First-principles data

crystal & case & theory & remark & result \\
\hline
α-cristobalite SiO2(101) with 4.9 single silanols per nm² & etch step (*O)3SiH + HF(g) + H2O(g) → (*O)3SiF + H2(g) + H2O(g) (HF replacing H, with H2O as the proton's relay), 1.63 nm² cell & HSE06-D3(BJ)//r2SCAN+rVV10 & - & computed gap of the thin slab with its surface states (before the step) 7.73 eV; highest occupied level of the slab (before the step, relative to vacuum) -9.00 eV; lowest unoccupied level of the slab (before the step, relative to vacuum) -1.27 eV; computed gap of the thin slab with its surface states (at the transition state) 6.74 eV; computed gap of the thin slab with its surface states (after the step, with any gaseous product gone) 7.75 eV; highest occupied level of the slab (after the step, with any gaseous product gone, relative to vacuum) -9.15 eV \\
β-Si$_{3}$N$_{4}$(0001) with a mixed termination of 6.0 OH nm⁻² and 6.0 NH nm⁻² & etch step (*N)2(*NH)SiF + HF(g) + HF(g) → (*N)(*NH)SiF2 + *NH + HF(g) (HF breaking the Si-N back bond (to *N), with a second HF as the proton's relay), 1.50 nm² cell & HSE06-D3(BJ)//r2SCAN+rVV10 & one edge is a state of the slab's back; the surface is metastable, as it has a lower form & computed gap of the thin slab with its surface states (before the step) 4.99 eV; highest occupied level of the slab (before the step, relative to vacuum) -7.22 eV; lowest unoccupied level of the slab (before the step, relative to vacuum) -2.22 eV; computed gap of the thin slab with its surface states (after the step, with any gaseous product gone) 5.02 eV; highest occupied level of the slab (after the step, with any gaseous product gone, relative to vacuum) -7.22 eV; lowest unoccupied level of the slab (after the step, with any gaseous product gone, relative to vacuum) -2.20 eV \\
H-covered Si$_{0.5}$Ge$_{0.5}$(100) surface (2×1, 1 H on each dimer atom) & etch step (*Ge)(*GeH)(*Si)SiH + HF(g) → (*GeH)(*Si)SiHF + *GeH (HF breaking the Si-Ge back bond), at the Si that starts bonded to H at 1.49, Si at 2.36, Ge at 2.40 and Ge at 2.45 Å, whose 2.40 Å bond breaks, 1.22 nm² cell & HSE06-D3(BJ)//r2SCAN+rVV10 & its k-points omit Γ, so the gap may be too wide; one random arrangement of the alloy & computed gap of the thin slab with its surface states (before the step) 2.07 eV; highest occupied level of the slab (before the step, relative to vacuum) -5.26 eV; lowest unoccupied level of the slab (before the step, relative to vacuum) -3.19 eV; computed gap of the thin slab with its surface states (at the transition state) 2.01 eV; computed gap of the thin slab with its surface states (with the products adsorbed) 2.16 eV \\
Si(110):F (1 F per top Si) & etch step (*Si)(*SiF)2SiF + HF(g) → (*SiF)2SiF2 + *SiH (HF breaking the Si-Si back bond), 1.25 nm² cell & HSE06-D3(BJ)//r2SCAN+rVV10 & its k-points omit Γ, so the gap may be too wide & computed gap of the thin slab with its surface states (before the step) 2.43 eV; highest occupied level of the slab (before the step, relative to vacuum) -7.38 eV; lowest unoccupied level of the slab (before the step, relative to vacuum) -4.95 eV; computed gap of the thin slab with its surface states (at the transition state) 2.45 eV; computed gap of the thin slab with its surface states (with the products adsorbed) 2.47 eV \\